Within evGW0@PBEsol, La₄Cu₄S₇O (R3m) is found to have a computed band gap of 2.60 eV.

Within OFR2, a neutral Mn vacancy in Sr2MnFeO6 (P4/mmm) (40-atom cell, from the pure elements) (remark: doubtful: it includes the strain energy of another functional's geometry) is found to have a formation energy of 7.29 eV.

Within DFT-LDA, Cd substituting for In in Mg2Ni3In3 (P63/mcm) (1 in 12) (remark: doubtful: it includes the strain energy of another functional's geometry) is found to have a substitution energy of 0.44 eV.

Within DFT (PBEsol), Mg₂RuIn (0001) (P6₃/mmc) (8.3 Å thin film) is found to have a density of states within about 0.2 eV of the Fermi level of 0.596 states/eV per atom.

Within DFT (PBEsol), NaO (Cmce) is found to have a computed widest gap near the Fermi level of 2.435 eV and a computed gap between filled and empty levels of 2.435 eV.

Within r2SCAN meta-GGA, Fe(Cu) (site 1 of 2) in Cu (C2/m) (substituted fraction x = 1/27) is found to have a density of states within about 0.4 eV of the Fermi level of 0.336 states/eV per atom, a spin polarisation near the Fermi level of -19.25 %, a net spin moment of the cell of 2.821 μB and a largest spin moment on one atom of 2.975 μB.

Within r2SCAN+SOC, the (001) surface of Au5Zn2Al2 (C2/m) (10.4 Å film) is found to have a work function of 4.56 eV.

Se(As) in Sc₂AsSb (P4/mmm) (substituted fraction x = 1/8) was studied in HSE12s, where its density of states within about 0.4 eV of the Fermi level equals 0.133 states/eV per atom.

Within DFT (PBEsol), RuPtNi₂Al₄ (P4mm) is found to have a volume of 12.8 Å³/atom.

Within HSE06 hybrid DFT, MgCd₄Se₅ (100) (I4̄) (14.4 Å thin film) is found to have an electron affinity of 4.65 eV.

Sn(Al) in W₆IrAl (Pm3̄) (substituted fraction x = 1/4) was studied in r2SCAN meta-GGA, where its lattice constant a equals 5.006 Å, its mean distance from the doped site to its 12 nearest neighbours equals 2.855 Å and its change in volume per atom equals 1.008 %.

Within DFT-LDA, VNiGe (Pnma) is found to have a density of states within about 0.4 eV of the Fermi level of 0.825 states/eV per atom.

The (100) surface of Ta2NbO6 (P42/mnm) (9.9 Å film) was studied in HSE06 hybrid DFT, where its ionization potential equals 5.43 eV.

Mn₂VS₄ (001) (C2/m) (15.6 Å thin film) was studied in PBEsol+DMFT, where its largest lasting moment of a d shell in the paramagnet equals 3.239 μB and its largest instantaneous moment of a d shell equals 3.471 μB.

Sn₄TeS₇ (Fmm2) was studied in r2SCAN+D3(BJ), where its volume equals 27.4 Å³/atom.

CoCu₂Al (010) (C2/m) (4.0 Å thin film) was studied in HSE06 hybrid DFT, where its spin polarisation near the Fermi level equals -2.61 % and its largest spin moment on one atom equals 1.869 μB.

Mo(Si) in Hf₃Si₂ (P4/mbm) (substituted fraction x = 1/12) was studied in r2SCAN+SOC, where its density of states within about 0.4 eV of the Fermi level equals 0.616 states/eV per atom.

Within DFT (PBEsol), Mg₂GeSiAs₄ (I4̄) is found to have a formation energy of -0.26 eV/atom.

AgCu₉ (100) (Cmmm) (7.3 Å thin film) was studied in HSE06 hybrid DFT (remark: doubtful: the k-mesh, or the interpolation on it, may be too coarse), where its density of states within about 0.2 eV of the Fermi level equals 0.231 states/eV per atom.

Within HSE06 hybrid DFT, Sc6BiO12 (R-3) is found to have a computed band gap of 0.00 eV.

Within DFT (PBEsol), Ni₄AgAl₅ (110) (P4/mmm) (8.1 Å thin film) is found to have a work function of 4.72 eV.

The (110) surface of TiCoNiCu (P4mm) (8.4 Å film) was studied in DFT (PBEsol), where its magnetic moment equals 0.09 μB/atom.

Within DD-r2SCANH, Cs2KMoCl6 (Fm-3m) is found to have a magnetic moment of 0.30 μB/atom.

Within DFT (PBEsol), BaMgPdAl (R3m) is found to have a density of states within about 0.2 eV of the Fermi level of 0.827 states/eV per atom, a mean Fermi velocity of 4.220 10⁵ m/s, a shear modulus (Hill average) of 16.41 GPa, a Young's modulus (Hill average) of 43.22 GPa, an elastic constant C11 of 86.50 GPa and an elastic constant C12 of 33.19 GPa.

A (110) film of Sr2MgZn (about 8 Å thick) was studied in HSE06 hybrid DFT, where its computed band gap equals 0.00 eV.

Within DFT (PBEsol), Au(W) in β-WP₂ (substituted fraction x = 1/12) is found to have a density of states within about 0.4 eV of the Fermi level of 0.232 states/eV per atom.

Within DFT (PBEsol), vacancy-ordered double perovskite Cs₂SnBr₆ is found to have a computed smallest direct gap of 1.263 eV.

Ag(Pt) (site 2 of 2) in D024 TiPt₃ (P6₃/mmc) (substituted fraction x = 1/24) was studied in DFT (PBEsol), where its lattice constant a equals 5.523 Å, its lattice constant c equals 9.017 Å, its mean distance from the doped site to its 12 nearest neighbours equals 2.778 Å and its change in volume per atom equals 0.329 %.

Pb₄Sn₃S₆Se (Cm) was studied in HSE06 hybrid DFT, where its computed widest gap near the Fermi level equals 0.511 eV and its computed gap between filled and empty levels equals 0.511 eV.

Neutral V(In) in InGa₂AlSb₄ (P4̄2m) (32-atom simulation cell, with respect to the elemental phases) was studied in PET-OMAD-S (machine-learned potential), where its formation energy equals 2.07 eV.

Au₄InSnSb₂ (100) (I4/mmm) (11.3 Å thin film) was studied in HSE06 hybrid DFT (remark: doubtful: it includes the strain energy of another functional's geometry), where its surface energy equals 0.33 J/m2.

GeTe₂ (110) (I4̄2d) (20.5 Å thin film) was studied in HSEsol+SOC, where its electron affinity equals 4.74 eV.